DFT results

At the HSE06//r2SCAN+rVV10 level, the reaction N(surface) + 3 HF(g) → 3 F(surface) + NH3(g) on GaN(10$\bar{1}$0) with Ga–F and N–H capping, one per top atom, after 1.0 N per nm² have each given way to 3 F (surface area of 0.99 nm² per cell) (remark: not checked against measurements; a rebuilt layer, which a real surface needn't reach) shows a mean reaction energy between zero coverage and this coverage of -0.54 eV.
According to HSE06//r2SCAN+rVV10, the reaction OH(surface) + HCl(g) → Cl(surface) + H2O(g) on reconstructed hydroxylated tetragonal SrTiO$_{3}$(001), SrO-terminated, with OH bridging two Sr and lattice OH, after replacing 6.6 OH per nm² by Cl (surface area of 1.21 nm² per cell) (remark: not checked against measurements; a rebuilt layer, which a real surface needn't reach) has a mean reaction energy between zero coverage and this coverage of -0.74 eV and an interval-averaged reaction energy (coverage from 5.0/nm² to the current coverage) of -0.52 eV.
At the RPBE//r2SCAN+rVV10 level, the reaction 1/2 O2(g) → O(surface) on CoSi$_{2}$(111) with an Si-Co-Si surface trilayer, originally bare, with an adsorbed O density of 24.6 atoms nm⁻² (surface area of 1.10 nm² per cell) (remark: not checked against measurements; a rebuilt layer, which a real surface needn't reach; the slab may be too thin) shows a mean reaction energy between zero coverage and this coverage of -3.51 eV and an interval-averaged reaction energy (coverage from 16.4/nm² to the current coverage) of -3.38 eV.
At the r2SCAN+rVV10 level, the reaction OH(surface) + 1/2 F2(g) → F(surface) + 1/2 O2(g) + 1/2 H2(g) on hydroxylated m-ZrO$_{2}$(001) [7.5 bridging OH nm⁻², 7.5 OH nm⁻² → F] (surface area of 1.07 nm² per cell) (remark: not checked against measurements) shows a mean reaction energy between zero coverage and this coverage of -0.74 eV.
According to rev-vdW-DF2//r2SCAN+rVV10, the reaction 1/2 Cl2(g) → Cl(surface) on initially clean GaAs(110) after adsorption of 3.0 Cl atoms per nm² (surface area of 1.35 nm² per cell) (remark: r2SCAN+rVV10 missed its lab check on metals; a rebuilt layer, which a real surface needn't reach) has a mean reaction energy between zero coverage and this coverage of -1.86 eV and an interval-averaged reaction energy (coverage from 1.5/nm² to the current coverage) of -2.16 eV.
At the r2SCAN+rVV10 level, the reaction HBr(g) → Br(surface) + 1/2 H2(g) on Mo(211) slab, initially bare, with Br surface coverage of 6.2 atoms per square nanometre (surface area of 0.97 nm² per cell) (remark: this method missed its lab check; r2SCAN+rVV10's magnetism here may be an artefact) shows a mean reaction energy between zero coverage and this coverage of -2.55 eV.
At the r2SCAN+rVV10 level, the reaction N(surface) + 3/2 Br2(g) → 3 Br(surface) + 1/2 N2(g) on initially bare β-Si$_{3}$N$_{4}$(10$\bar{1}$0) surface after substitution of 3 Br for each of 4.5 N atoms per nm² (surface area of 1.32 nm² per cell) (remark: not checked against measurements; a rebuilt layer, which a real surface needn't reach) shows a mean reaction energy between zero coverage and this coverage of -4.30 eV.
At the RPBE//r2SCAN+rVV10 level, the reaction NH3(g) → N(surface) + 3/2 H2(g) on Nb(110) slab, initially bare, with N surface coverage of 13.0 atoms per square nanometre (surface area of 0.92 nm² per cell) (remark: r2SCAN+rVV10 missed its lab check; a rebuilt layer, which a real surface needn't reach) shows a mean reaction energy between zero coverage and this coverage of -1.26 eV.
At the RPBE//r2SCAN+rVV10 level, the reaction HBr(g) → Br(surface) + 1/2 H2(g) on Rh(111) slab, initially bare, with Br surface coverage of 8.0 atoms per square nanometre (surface area of 0.75 nm² per cell) (remark: r2SCAN+rVV10 missed its lab check; r2SCAN+rVV10's magnetism here may be an artefact) shows a mean reaction energy between zero coverage and this coverage of -0.50 eV.
According to RPBE//r2SCAN+rVV10, the reaction S(g) → S(surface) on Si(100) slab with S surface coverage of 0.8 atoms per square nanometre, built from the bare p(2×2) surface with buckled dimers (surface area of 1.18 nm² per cell) (remark: r2SCAN+rVV10 missed its lab check on metals) has a mean reaction energy between zero coverage and this coverage of -4.39 eV.
At the RPBE//r2SCAN+rVV10 level, the reaction 1/2 O2(g) → O(surface) on initially clean RuAl(110) after adsorption of 4.0 O atoms per nm² (surface area of 1.00 nm² per cell) (remark: r2SCAN+rVV10 missed its lab check; a rebuilt layer, which a real surface needn't reach; r2SCAN+rVV10's magnetism here may be an artefact) shows a mean reaction energy between zero coverage and this coverage of -3.16 eV and an interval-averaged reaction energy (coverage from 1.0/nm² to the current coverage) of -3.35 eV.
According to RPBE//r2SCAN+rVV10, the reaction Cl(g) → Cl(surface) on Au(100) slab, initially bare, with Cl surface coverage of 5.9 atoms per square nanometre (surface area of 1.34 nm² per cell) (remark: r2SCAN+rVV10 missed its lab check) has a mean reaction energy between zero coverage and this coverage of -2.06 eV.
At the rev-vdW-DF2//r2SCAN+rVV10 level, the reaction HF(g) → HF(surface, split or whole) on hydroxylated α-Al2O3(1-102), with 4.1 terminal OH and 4.1 bridging OH per nm², after adsorbing 0.8 HF per nm² (1.22 nm² cell) (remark: not checked against measurements; the starting surface has a lower form) shows a mean reaction energy between zero coverage and this coverage of -2.34 eV.
At the r2SCAN+rVV10 level, the reaction 1/2 S2(g) → S(surface) on initially clean ZrN(100) after adsorption of 4.8 S atoms per nm² (surface area of 0.84 nm² per cell) (remark: not checked against measurements; a rebuilt layer, which a real surface needn't reach) shows a mean reaction energy between zero coverage and this coverage of -2.49 eV and an interval-averaged reaction energy (coverage from 2.4/nm² to the current coverage) of -2.44 eV.
According to RPBE//r2SCAN+rVV10, the reaction H(surface) + 1/2 F2(g) → F(surface) + 1/2 H2(g) on diamond(111), with one H on each top C atom, after replacing 18.3 H per nm² by F (0.88 nm² cell) (remark: r2SCAN+rVV10 missed its lab check on metals) has a mean reaction energy between zero coverage and this coverage of -1.29 eV.
At the r2SCAN+rVV10 level, the reaction 1/2 Cl2(g) → Cl(surface) on initially bare AlN(10-10), after adsorbing 13.0 Cl per nm² (0.93 nm² cell) (remark: not checked against measurements; a rebuilt layer, which a real surface needn't reach) shows a mean reaction energy between zero coverage and this coverage of -1.42 eV and an interval-averaged reaction energy (coverage from 8.6/nm² to the current coverage) of -0.28 eV.
At the rev-vdW-DF2//r2SCAN+rVV10 level, the reaction H2O(g) → O(surface) + H2(g) on Ag(111) slab, initially bare, with O surface coverage of 6.9 atoms per square nanometre (surface area of 0.86 nm² per cell) (remark: r2SCAN+rVV10 missed its lab check; a rebuilt layer, which a real surface needn't reach) shows a mean reaction energy between zero coverage and this coverage of 1.93 eV.
According to r2SCAN+rVV10, the reaction 1/2 Br2(g) → Br(surface) on rearranged form of bare C54-TiSi2(001), after adsorbing 11.5 Br per nm² (1.57 nm² cell) (remark: not checked against measurements; a rebuilt layer, which a real surface needn't reach) has a mean reaction energy between zero coverage and this coverage of -1.84 eV and an interval-averaged reaction energy (coverage from 7.7/nm² to the current coverage) of -1.29 eV.
At the r2SCAN+rVV10 level, the reaction O(g) → O(surface) on initially bare 4H-SiC(11-20), after adsorbing 0.9 O per nm² (1.07 nm² cell) (remark: this method missed its lab check on metals; a rebuilt layer, which a real surface needn't reach; this coverage is unstable against its neighbours, or a lower structure was missed) shows a mean reaction energy between zero coverage and this coverage of -5.70 eV.
At the r2SCAN+rVV10 level, the reaction HF(g) → F(surface) + 1/2 H2(g) on Ru(10$\bar{1}$0) slab, initially bare, with F surface coverage of 6.5 atoms per square nanometre (surface area of 0.92 nm² per cell) (remark: this method missed its lab check; its electronic state is in doubt; r2SCAN+rVV10's magnetism here may be an artefact) shows a mean reaction energy between zero coverage and this coverage of -0.66 eV.
According to rev-vdW-DF2//r2SCAN+rVV10, the reaction 1/2 I2(g) → I(surface) on initially clean InP(110) after adsorption of 1.4 I atoms per nm² (surface area of 1.47 nm² per cell) (remark: r2SCAN+rVV10 missed its lab check on metals) has a mean reaction energy between zero coverage and this coverage of -1.09 eV.
At the rev-vdW-DF2//r2SCAN+rVV10 level, the reaction S(g) → S(surface) on Ge(100) slab with S surface coverage of 0.8 atoms per square nanometre, built from the bare p(2×2) surface with buckled dimers (surface area of 1.28 nm² per cell) (remark: r2SCAN+rVV10 missed its lab check on metals) shows a mean reaction energy between zero coverage and this coverage of -3.87 eV.
At the rev-vdW-DF2//r2SCAN+rVV10 level, the reaction H(g) → H(surface) on rutile SnO$_{2}$(110) with 9.3 H/nm² adsorbed on the clean surface (surface area of 1.29 nm² per cell) (remark: not checked against measurements; a rebuilt layer, which a real surface needn't reach; sensitive to the slab's thickness) shows a mean reaction energy between zero coverage and this coverage of -3.09 eV.
According to rev-vdW-DF2//r2SCAN+rVV10, the reaction S(g) → S(surface) on Cu(100) slab, initially bare, with S surface coverage of 1.0 atoms per square nanometre (surface area of 1.01 nm² per cell) (remark: r2SCAN+rVV10 missed its lab check) has a mean reaction energy between zero coverage and this coverage of -4.93 eV.